Task: estimate the r2SCAN result for K₃Rb₃H₄F₂ (C2).
Answer: mean distance from the Rb site to its 6 nearest neighbours 2.891 Å